We ran r²SCAN + Boltzmann transport with a constant mean free path on Nb₅N₆ [P6₃/mcm, hexagonal] (r2SCAN-relaxed structure) (remark: this method missed its lab check; a component's sign depends on the scattering that is assumed) and found that its ordinary weak-field Hall coefficient at 295 K (negative if electron-like) (field along a) is -6.87 ×10⁻¹⁰ m³/C, its ordinary weak-field Hall coefficient at 295 K (negative if electron-like) (field along c) is 2.26 ×10⁻¹⁰ m³/C and its ordinary weak-field Hall coefficient at 295 K (negative if electron-like) (averaged over directions) is -3.83 ×10⁻¹⁰ m³/C. We ran PBEsol + Boltzmann transport with a constant mean free path on Pd5Bi2 [C2/m] (r2SCAN structure, axes b < c < a) (remark: the same calculation in r2SCAN missed its lab check) and found that its ordinary weak-field Hall coefficient at 295 K (negative if electron-like) (averaged over directions) is -0.392 ×10⁻¹⁰ m³/C. When LaRhZn [Pnma] (r2SCAN structure, axes b < a < c) is calculated with r²SCAN + SOC + Boltzmann transport with a constant relaxation time (remark: the same calculation in r2SCAN missed its lab check on Hall coefficients for a constant mean free path; a component's sign depends on the scattering that is assumed; so anisotropic that a polycrystal's value can lie far from the mean), the ordinary weak-field Hall coefficient at 295 K (negative if electron-like) (field along a) is -6.13 ×10⁻¹⁰ m³/C, the ordinary weak-field Hall coefficient at 295 K (negative if electron-like) (field along b) is -4.11 ×10⁻¹⁰ m³/C, the ordinary weak-field Hall coefficient at 295 K (negative if electron-like) (field along c) is 0.544 ×10⁻¹⁰ m³/C and the ordinary weak-field Hall coefficient at 295 K (negative if electron-like) (averaged over directions) is -3.23 ×10⁻¹⁰ m³/C. When Hf₂GaSb₃ [P4̄m2, tetragonal] (r2SCAN-relaxed structure) is calculated with r²SCAN + SOC + Boltzmann transport with a constant relaxation time (remark: the same calculation in r2SCAN missed its lab check on Hall coefficients for a constant mean free path; the mean Hall coefficient's sign depends on the scattering that is assumed; so anisotropic that a polycrystal's value can lie far from the mean), the ordinary weak-field Hall coefficient at 295 K (negative if electron-like) (field along a) is -3.33 ×10⁻¹⁰ m³/C, the ordinary weak-field Hall coefficient at 295 K (negative if electron-like) (field along c) is -1.30 ×10⁻¹⁰ m³/C and the ordinary weak-field Hall coefficient at 295 K (negative if electron-like) (averaged over directions) is -2.65 ×10⁻¹⁰ m³/C. We ran HSE06 + Boltzmann transport with a constant mean free path on LaZn₂ [Imma, orthorhombic] (geometry optimized at the r²SCAN level, axis convention a < c < b) (remark: the same calculation in r2SCAN missed its lab check) and found that its ordinary weak-field Hall coefficient at 295 K (negative if electron-like) (field along a) is -0.546 ×10⁻¹⁰ m³/C, its ordinary weak-field Hall coefficient at 295 K (negative if electron-like) (field along b) is -2.39 ×10⁻¹⁰ m³/C, its ordinary weak-field Hall coefficient at 295 K (negative if electron-like) (field along c) is 4.78 ×10⁻¹⁰ m³/C and its ordinary weak-field Hall coefficient at 295 K (negative if electron-like) (averaged over directions) is 0.614 ×10⁻¹⁰ m³/C. When η-TiNi₃ [P6₃/mmc, hexagonal] (r2SCAN-relaxed structure) is calculated with LAK + Boltzmann transport with a constant relaxation time (remark: the same calculation in r2SCAN missed its lab check on Hall coefficients for a constant mean free path; a component's sign depends on the scattering that is assumed), the ordinary weak-field Hall coefficient at 295 K (negative if electron-like) (field along a) is 30.1 ×10⁻¹⁰ m³/C, the ordinary weak-field Hall coefficient at 295 K (negative if electron-like) (field along c) is 81.1 ×10⁻¹⁰ m³/C and the ordinary weak-field Hall coefficient at 295 K (negative if electron-like) (averaged over directions) is 47.1 ×10⁻¹⁰ m³/C. We ran RPBE + Boltzmann transport with electron-phonon scattering on MgAg₂Zn [Fm3̄m, cubic] (remark: the same calculation in r2SCAN missed its lab check on Hall coefficients for a constant mean free path) and found that its ordinary weak-field Hall coefficient at 295 K (negative if electron-like) is 0.219 ×10⁻¹⁰ m³/C and its phonon-limited Hall mobility at 295 K is 3.9 cm²/(V s). When hexagonal HfB₂ (r2SCAN-relaxed structure) is calculated with r²SCAN + SOC + Boltzmann transport with a constant mean free path (remark: the same calculation in r2SCAN missed its lab check), the ordinary weak-field Hall coefficient at 295 K (negative if electron-like) (field along a) is -18.4 ×10⁻¹⁰ m³/C, the ordinary weak-field Hall coefficient at 295 K (negative if electron-like) (field along c) is -10.8 ×10⁻¹⁰ m³/C and the ordinary weak-field Hall coefficient at 295 K (negative if electron-like) (averaged over directions) is -15.9 ×10⁻¹⁰ m³/C. We ran r²SCAN + SOC + Boltzmann transport with a constant relaxation time on YNi2B2 [C2/c] (r2SCAN structure, axes b < c < a) (remark: the same calculation in r2SCAN missed its lab check on Hall coefficients for a constant mean free path; so anisotropic that a polycrystal's value can lie far from the mean) and found that its ordinary weak-field Hall coefficient at 295 K (negative if electron-like) (averaged over directions) is 1.09 ×10⁻¹⁰ m³/C. We ran PBEsol + Boltzmann transport with a constant relaxation time on LaNiGa₂ [Cmmm, orthorhombic] (geometry optimized at the r²SCAN level, axis convention a < c < b) (remark: the same calculation in r2SCAN missed its lab check on Hall coefficients for a constant mean free path; so anisotropic that a polycrystal's value can lie far from the mean) and found that its ordinary weak-field Hall coefficient at 295 K (negative if electron-like) (field along a) is 0.853 ×10⁻¹⁰ m³/C, its ordinary weak-field Hall coefficient at 295 K (negative if electron-like) (field along b) is 1.09 ×10⁻¹⁰ m³/C, its ordinary weak-field Hall coefficient at 295 K (negative if electron-like) (field along c) is 2.58 ×10⁻¹⁰ m³/C and its ordinary weak-field Hall coefficient at 295 K (negative if electron-like) (averaged over directions) is 1.51 ×10⁻¹⁰ m³/C. When Sc₂AlSi₂ [P4/mbm, tetragonal] (r2SCAN-relaxed structure) is calculated with r²SCAN + Boltzmann transport with a constant mean free path (remark: this method missed its lab check; the bands' parts of the mean Hall coefficient nearly cancel, so unequal scattering could change even its sign), the ordinary weak-field Hall coefficient at 295 K (negative if electron-like) (field along a) is 3.37 ×10⁻¹⁰ m³/C, the ordinary weak-field Hall coefficient at 295 K (negative if electron-like) (field along c) is -6.73 ×10⁻¹⁰ m³/C and the ordinary weak-field Hall coefficient at 295 K (negative if electron-like) (averaged over directions) is 0.005 ×10⁻¹⁰ m³/C. We ran HSE06 + Boltzmann transport with a constant mean free path on Pt₅HgP [P4/mmm, tetragonal] (r2SCAN-relaxed structure) (remark: the same calculation in r2SCAN missed its lab check; a component's sign depends on the scattering that is assumed) and found that its ordinary weak-field Hall coefficient at 295 K (negative if electron-like) (field along a) is 3.32 ×10⁻¹⁰ m³/C, its ordinary weak-field Hall coefficient at 295 K (negative if electron-like) (field along c) is 2.74 ×10⁻¹⁰ m³/C and its ordinary weak-field Hall coefficient at 295 K (negative if electron-like) (averaged over directions) is 3.13 ×10⁻¹⁰ m³/C. We ran PBEsol + Boltzmann transport with a constant mean free path on SrIn [Fdd2, orthorhombic] (r2SCAN-relaxed structure, c < a < b) (remark: the same calculation in r2SCAN missed its lab check; so anisotropic that a polycrystal's value can lie far from the mean) and found that its ordinary weak-field Hall coefficient at 295 K (negative if electron-like) (field along a) is -34.6 ×10⁻¹⁰ m³/C, its ordinary weak-field Hall coefficient at 295 K (negative if electron-like) (field along b) is 15.7 ×10⁻¹⁰ m³/C, its ordinary weak-field Hall coefficient at 295 K (negative if electron-like) (field along c) is -46.0 ×10⁻¹⁰ m³/C and its ordinary weak-field Hall coefficient at 295 K (negative if electron-like) (averaged over directions) is -21.6 ×10⁻¹⁰ m³/C. When Heusler Ni₂ZrGa [Fm3̄m, cubic] (r2SCAN-relaxed structure) is calculated with LAK + Boltzmann transport with a constant relaxation time (remark: the same calculation in r2SCAN missed its lab check on Hall coefficients for a constant mean free path; the lattice has imaginary phonons at 295 K in one or more functionals; the mean Hall coefficient's sign depends on the scattering that is assumed), the ordinary weak-field Hall coefficient at 295 K (negative if electron-like) is 0.427 ×10⁻¹⁰ m³/C. We ran PBEsol + Boltzmann transport with a constant relaxation time on BaPd₄B [Pnma, orthorhombic] (geometry optimized at the r²SCAN level, axis convention b < a < c) (remark: the same calculation in r2SCAN missed its lab check on Hall coefficients for a constant mean free path; the mean Hall coefficient's sign depends on the scattering that is assumed; so anisotropic that a polycrystal's value can lie far from the mean) and found that its ordinary weak-field Hall coefficient at 295 K (negative if electron-like) (field along a) is 10.4 ×10⁻¹⁰ m³/C, its ordinary weak-field Hall coefficient at 295 K (negative if electron-like) (field along b) is -4.26 ×10⁻¹⁰ m³/C, its ordinary weak-field Hall coefficient at 295 K (negative if electron-like) (field along c) is -7.87 ×10⁻¹⁰ m³/C and its ordinary weak-field Hall coefficient at 295 K (negative if electron-like) (averaged over directions) is -0.583 ×10⁻¹⁰ m³/C. When Ta2Se8I [I422] (r2SCAN structure) is calculated with r²SCAN + Boltzmann transport with a constant mean free path (remark: this method missed its lab check; without dispersion, so weakly bound layers or chains may lie too far apart; the mean Hall coefficient's sign depends on the scattering that is assumed; may not be converged; the bands' parts of the mean Hall coefficient nearly cancel, so unequal scattering could change even its sign; so anisotropic that a polycrystal's value can lie far from the mean; numerically unsure, as it hardly conducts in one direction), the ordinary weak-field Hall coefficient at 295 K (negative if electron-like) (field along a) is 99.5 ×10⁻¹⁰ m³/C, the ordinary weak-field Hall coefficient at 295 K (negative if electron-like) (field along c) is 306 ×10⁻¹⁰ m³/C and the ordinary weak-field Hall coefficient at 295 K (negative if electron-like) (averaged over directions) is 168 ×10⁻¹⁰ m³/C. We ran r²SCAN + Boltzmann transport with a constant relaxation time on La₂Ir₃Ge₅ [Ibam, orthorhombic] (r2SCAN-relaxed structure, c < a < b) (remark: this method missed its lab check on Hall coefficients for a constant mean free path) and found that its ordinary weak-field Hall coefficient at 295 K (negative if electron-like) (field along a) is 4.81 ×10⁻¹⁰ m³/C, its ordinary weak-field Hall coefficient at 295 K (negative if electron-like) (field along b) is -0.238 ×10⁻¹⁰ m³/C, its ordinary weak-field Hall coefficient at 295 K (negative if electron-like) (field along c) is 16.0 ×10⁻¹⁰ m³/C and its ordinary weak-field Hall coefficient at 295 K (negative if electron-like) (averaged over directions) is 6.87 ×10⁻¹⁰ m³/C. We ran HSE06 + Boltzmann transport with a constant relaxation time on BaCu [P6₃/mmc, hexagonal] (r2SCAN-relaxed structure) (remark: the same calculation in r2SCAN missed its lab check on Hall coefficients for a constant mean free path; without dispersion, so weakly bound layers or chains may lie too far apart; a component's sign depends on the scattering that is assumed) and found that its ordinary weak-field Hall coefficient at 295 K (negative if electron-like) (field along a) is -1.32 ×10⁻¹⁰ m³/C, its ordinary weak-field Hall coefficient at 295 K (negative if electron-like) (field along c) is -1.68 ×10⁻¹⁰ m³/C and its ordinary weak-field Hall coefficient at 295 K (negative if electron-like) (averaged over directions) is -1.44 ×10⁻¹⁰ m³/C. When CsK₂ [P6₃/mmc, hexagonal] (r2SCAN-relaxed structure) is calculated with r²SCAN + SOC + Boltzmann transport with a constant mean free path (remark: the same calculation in r2SCAN missed its lab check), the ordinary weak-field Hall coefficient at 295 K (negative if electron-like) (field along a) is -6.58 ×10⁻¹⁰ m³/C, the ordinary weak-field Hall coefficient at 295 K (negative if electron-like) (field along c) is -0.588 ×10⁻¹⁰ m³/C and the ordinary weak-field Hall coefficient at 295 K (negative if electron-like) (averaged over directions) is -4.58 ×10⁻¹⁰ m³/C. We ran PBEsol + Boltzmann transport with a constant relaxation time on ZrRhSn [P6̄2c, hexagonal] (r2SCAN-relaxed structure) (remark: the same calculation in r2SCAN missed its lab check on Hall coefficients for a constant mean free path; so anisotropic that a polycrystal's value can lie far from the mean) and found that its ordinary weak-field Hall coefficient at 295 K (negative if electron-like) (field along a) is -8.06 ×10⁻¹⁰ m³/C, its ordinary weak-field Hall coefficient at 295 K (negative if electron-like) (field along c) is -1.45 ×10⁻¹⁰ m³/C and its ordinary weak-field Hall coefficient at 295 K (negative if electron-like) (averaged over directions) is -5.86 ×10⁻¹⁰ m³/C. We ran r²SCAN + SOC + Boltzmann transport with a constant mean free path on Pt₅TlP [P4/mmm, tetragonal] (r2SCAN-relaxed structure) (remark: the same calculation in r2SCAN missed its lab check; a component's sign depends on the scattering that is assumed) and found that its ordinary weak-field Hall coefficient at 295 K (negative if electron-like) (field along a) is -1.60 ×10⁻¹⁰ m³/C, its ordinary weak-field Hall coefficient at 295 K (negative if electron-like) (field along c) is 19.8 ×10⁻¹⁰ m³/C and its ordinary weak-field Hall coefficient at 295 K (negative if electron-like) (averaged over directions) is 5.52 ×10⁻¹⁰ m³/C. When hcp Ru (r2SCAN-relaxed structure) is calculated with HSE06 + Boltzmann transport with a constant mean free path (remark: the same calculation in r2SCAN missed its lab check), the ordinary weak-field Hall coefficient at 295 K (negative if electron-like) (field along a) is 0.360 ×10⁻¹⁰ m³/C, the ordinary weak-field Hall coefficient at 295 K (negative if electron-like) (field along c) is 0.040 ×10⁻¹⁰ m³/C and the ordinary weak-field Hall coefficient at 295 K (negative if electron-like) (averaged over directions) is 0.253 ×10⁻¹⁰ m³/C. We ran r²SCAN + SOC + Boltzmann transport with a constant relaxation time on ZrGeTe [P4/nmm, tetragonal] (r2SCAN-relaxed structure) (remark: the same calculation in r2SCAN missed its lab check on Hall coefficients for a constant mean free path; so anisotropic that a polycrystal's value can lie far from the mean) and found that its ordinary weak-field Hall coefficient at 295 K (negative if electron-like) (field along a) is -9.45 ×10⁻¹⁰ m³/C, its ordinary weak-field Hall coefficient at 295 K (negative if electron-like) (field along c) is 2.56 ×10⁻¹⁰ m³/C and its ordinary weak-field Hall coefficient at 295 K (negative if electron-like) (averaged over directions) is -5.45 ×10⁻¹⁰ m³/C. We ran PBEsol + Boltzmann transport with a constant mean free path on Y₅S₇ [C2/m, monoclinic] (r2SCAN-relaxed structure, b < c < a) (remark: the same calculation in r2SCAN missed its lab check; a component's sign depends on the scattering that is assumed; so anisotropic that a polycrystal's value can lie far from the mean) and found that its ordinary weak-field Hall coefficient at 295 K (negative if electron-like) (averaged over directions) is -3.98 ×10⁻¹⁰ m³/C.